PuRuGaH2 [Cmcm, #63] by DFT-r2SCAN => field gradient Vzz (Ru) 7.75 ×10²¹ V/m², field gradient's asymmetry (Ru) 0.85, quadrupole coupling size (Ru) 86.2 MHz, highest NQR line (Ru) 23.4 MHz, field gradient Vzz (Ga) -3.69 ×10²¹ V/m², field gradient's asymmetry (Ga) 0.43
ordered Mg0.8Zn0.2Pt [P4/mmm, #123] by DFT-r2SCAN => states at the Fermi level 0.20 per eV per atom
SrBi2O3(TeO3) [R3, #146] by DFT-r2SCAN => field gradient Vzz (Sr) -0.54 ×10²¹ V/m², field gradient's asymmetry (Sr) 0.00, quadrupole coupling size (Sr) 4.02 MHz, highest NQR line (Sr) 0.670 MHz, field gradient Vzz (Te) -51.4 ×10²¹ V/m², field gradient's asymmetry (Te) 0.00
BaSrCuGeSi2 [Fmmm, #69] by DFT-r2SCAN => elastic constant (C11) 144 GPa, elastic constant (C12) 26.1 GPa, elastic constant (C13) 29.7 GPa, elastic constant (C22) 106 GPa, elastic constant (C23) 20.7 GPa, elastic constant (C33) 146 GPa
C24H28B2N4Ni [P-1, #2] by DFT-HSE06 => calculated band gap 4.10 eV
Ti7Br16 [P21/c, #14] by r²SCAN+U+rVV10 => elastic constant (C11) 39.6 GPa, elastic constant (C12) 14.1 GPa, elastic constant (C13) 9.0 GPa, elastic constant (C22) 33.7 GPa, elastic constant (C23) 14.3 GPa, elastic constant (C33) 34.7 GPa
FrLi2H3 [Cmcm, #63] by r²SCAN shifted to the HSE06 gap => onset of direct absorption at 1 per μm 4.29 eV, calculated onset above band gap 0.05 eV, onset of direct absorption at 10 per μm 4.92 eV, direct absorption at 589 nm 0.00 per μm, efficiency of an ideal solar cell 0.5 μm thick by direct absorption 0.0 %
CdGeIrO6 [P-31c] by DFT-r2SCAN => volume 11.8 Å³ per atom
Na2Pb3PuSe6 [C2/m, #12] by r²SCAN+rVV10 => hole mass (at 7° from [101]) 0.40 m_e, hole mass (at 7° from [10−1]) 1.2 m_e, hole mass (along b) 2.5 m_e
Sr2Mg2Bi3 [C2/m, #12] by r²SCAN+rVV10 => elastic constant (C44) 28.7 GPa, elastic constant (C55) 25.3 GPa, elastic constant (C66) 17.3 GPa, elastic constant (C15) -6.7 GPa, elastic constant (C25) 3.0 GPa, elastic constant (C35) -3.4 GPa
KUO3Br [Cmcm] by r²SCAN shifted to the HSE06 gap+SOC => refractive index at 589 nm (along a) 1.85, refractive index at 589 nm (along b) 1.88, refractive index at 589 nm (along c) 1.98
K3NaZn2Sn2 [Pm, #6] by DFT-r2SCAN => mean electron effective mass 0.64 electron masses